Calculated properties

Q: What does LDA give for Ba2Rh5Ge4 (space group #69)?
A: The density of electronic states g(E) within roughly 0.4 eV on either side of the Fermi level is 0.427 states/eV per atom.

Q: What does HSE12s give for a neutral Zr vacancy (site 1 of 2) in Zr8ZnN4 (space group P-1) (26-atom cell)?
A: The density of electronic states g(E) within roughly 0.4 eV on either side of the Fermi level is 0.495 states/eV per atom.

Task: estimate the r2SCAN result for Hg substituting for Al in Ir7Al (space group #225) (1 out of 4).
Answer: density of electronic states g(E) within roughly 0.4 eV on either side of the Fermi level 0.747 states/eV per atom

Task: estimate the r2SCAN result for Sc6ZnAl5 (space group #65).
Answer: density of electronic states g(E) within roughly 0.4 eV on either side of the Fermi level 0.461 states/eV per atom

Q: What does HISS give for a neutral Ir monovacancy in Ir2AuZn3 (space group #65) (cell size N_atoms = 24)?
A: The density of electronic states g(E) within roughly 0.4 eV on either side of the Fermi level is 0.197 states/eV per atom.

Q: What does PBEsol give for Zr4C2SbAs (space group #187)?
A: The density of electronic states g(E) within roughly 0.4 eV on either side of the Fermi level is 0.451 states/eV per atom.

Task: estimate the r2SCAN+SOC result for Ti substituting for Ta in Zr2TaMoC4 (space group #1) (1 out of 4) (remark: doubtful: the cells may differ in a second way, such as a distortion that only some of them made, so their differences needn't come from the stated change).
Answer: density of electronic states g(E) within roughly 0.4 eV on either side of the Fermi level 0.320 states/eV per atom

Q: What does LDA give for D019 Ni3In?
A: The density of electronic states g(E) within roughly 0.4 eV on either side of the Fermi level is 1.212 states/eV per atom and the max. atomic spin moment m_s is 0.155 Bohr magnetons.

Q: What does LDA give for Pd3Si4 (space group #12)?
A: The density of electronic states g(E) within roughly 0.4 eV on either side of the Fermi level is 0.332 states/eV per atom.

Q: What does r2SCAN give for LaYBi (space group P4/nmm)?
A: The density of electronic states g(E) within roughly 0.4 eV on either side of the Fermi level is 0.884 states/eV per atom.

Task: estimate the PBEsol result for Au2ZnAgPd4In4 (space group #8).
Answer: density of electronic states g(E) within roughly 0.4 eV on either side of the Fermi level 0.315 states/eV per atom

Task: estimate the HSEsol result for In substituting for Pd in L12 PdCu3 (space group #221) (1 out of 8) (remark: doubtful).
Answer: density of electronic states g(E) within roughly 0.4 eV on either side of the Fermi level 0.185 states/eV per atom